We ran LAK on r2SCAN geometries on a Zn atom (bonded to 5 O; 2.48 Å from the defect) at interstitial H (charge +1; as a hydroxyl; nearest metals Zn at 2.5 Å, Ga at 2.6 Å, In at 2.6 Å, Zn at 2.9 Å and In at 3.1 Å) in a-InGaZnO4 obtained at a quenching rate of 270 K ps⁻¹ (remark: such values missed their lab check; a learned potential made the glass) and found that its quadrupole coupling C_Q of ⁶⁷Zn is -7.9 MHz. We ran LAK on r2SCAN geometries on a Zn atom (bonded to 3 O; to 4 O without the defect; 2.76 Å from the defect) at interstitial H (charge -1; as a hydroxyl; nearest metals In at 2.4 Å, Zn at 2.5 Å, Zn at 2.6 Å, Zn at 2.8 Å and Zn at 2.9 Å) in amorphous In-Zn oxide (In:Zn = 1:3) (remark: such values missed their lab check; a learned potential made the glass; it may ionize in a larger cell; metals trap two of the electrons, and in HSE06 such forms are almost never as stable as charge +1; includes a lasting rearrangement of the glass; the sign means little, as η is near 1) and found that its quadrupole coupling C_Q of ⁶⁷Zn is -19.6 MHz. We ran LAK on r2SCAN geometries on a Zn atom (neighbours O at 1.80, 1.87 and 2.01 Å; nearest metal In at 2.81 Å; 2.45 Å from the defect) at an O vacancy (charge +2; the missing O was bonded to 3 In and 1 Zn; nearest metals In at 2.1 Å, In at 2.2 Å, Zn at 2.4 Å, In at 2.8 Å and Zn at 3.5 Å) in amorphous In-Ga-Zn-O (In:Ga:Zn = 1:1:2) (remark: such values missed their lab check; a learned potential made the glass; includes a lasting rearrangement of the glass) and found that its quadrupole coupling C_Q of ⁶⁷Zn is 50.1 MHz and its field-gradient asymmetry η is 0.73. When a Zn atom (bonded to 4 O at 1.89 to 2.08 Å) (the lower in coupling of 2 such) in In-Zn-O in the amorphous phase (In:Zn at. ratio 1:1) (pristine, quenched model 2) is calculated with r²SCAN (remark: such values missed their lab check; a learned potential made the glass), the quadrupole coupling C_Q of ⁶⁷Zn is -24.4 MHz and the field-gradient asymmetry η is 0.19.